| Compound | Space group | System | Method | Remark | Result |
|---|---|---|---|---|---|
| CsInBiH (cesium indium bismuth hydride) | P3m1 | - | PET-MAD-S 1.6 (machine-learned potential) | - | cell volume per atom 33.2 Å3/atom |
| MgCdHgS₃ (magnesium cadmium mercury sulfide) | Cm | - | PBEsol | without LO-TO splitting | maximum zone-center phonon frequency (no LO-TO splitting) 343 cm-1 |
| RuGe₂ (ruthenium germanide) | I4/mcm | - | HSE06 | - | cell volume per atom 15.3 Å3/atom |
| Hf3Te2Se | R32 | - | r2SCAN+SOC | - | formation energy per atom -0.90 eV per atom |
| Ga5Si | P-62m | - | PBEsol | doubtful | ρλ figure of merit for c-axis transport 5.186 10⁻¹⁶ Ω m² |
| Mg₂Sc₄Pd₃Zn₃ intermetallic | Imm2 | - | HISS | doubtful: it includes the strain energy of another functional's geometry | ΔE_mix vs. Fm3̄m Sc₂PdZn and Fm3̄m Mg₂PdZn -5.579 meV/atom |
| ScLa₂Y intermetallic | P4/mmm | - | HSE06 | doubtful: the cell is unstable against strain in DFT | Voigt–Reuss–Hill shear modulus 24.32 GPa; VRH-averaged elastic modulus E 59.51 GPa; elastic stiffness coefficient c11 81.60 GPa; elastic stiffness coefficient c12 -2.10 GPa; elastic stiffness coefficient c13 28.43 GPa; elastic stiffness coefficient c33 50.38 GPa |
| Gd2Cu2GeSn | P-6m2 | - | HSE06 | - | Voigt–Reuss–Hill shear modulus 53.95 GPa; VRH-averaged elastic modulus E 132.5 GPa; elastic stiffness coefficient c11 177.1 GPa; elastic stiffness coefficient c12 55.13 GPa; elastic stiffness coefficient c13 49.81 GPa; elastic stiffness coefficient c33 97.46 GPa |
| Cl₂Cs₂F₄Te | I4/mmm | - | r2SCAN+D4 | - | formation energy per atom -2.26 eV per atom |
| K₂Tl₃InCl₆ (potassium thallium indium chloride) | C2 | - | HSE06 | without LO-TO splitting | maximum zone-center phonon frequency (no LO-TO splitting) 145 cm-1 |
| CaZrBi₂ intermetallic | R3̄m | - | LDA | - | density of states N(E) averaged over approximately E_F ± 0.2 eV 0.285 states/eV per atom; mean Fermi speed 5.322 10⁵ m/s |
| BaScIn₂ intermetallic | P4/mmm | in the BaYIn₂ lattice | vdW-DF-cx | - | calculated bandgap 0.00 eV |
| Sr3AlO | Pm-3m | on the lattice of Sr3InO | HSE06 | without LO-TO splitting | maximum zone-center phonon frequency (no LO-TO splitting) 221 cm-1 |
| SrAgBi intermetallic | P6₃mc | - | HSE06 | - | calculated bandgap 0.00 eV |
| SrCuH₃ (strontium copper hydride) | Cmc2₁ | at 5 gigapascals | r2SCAN | without LO-TO splitting | maximum zone-center phonon frequency (no LO-TO splitting) 1638 cm-1 |
| ordered GeS₀.₅SeTe₀.₅ | P3m1 | - | LAK | - | density of states N(E) averaged over approximately E_F ± 0.2 eV 0.377 states/eV per atom |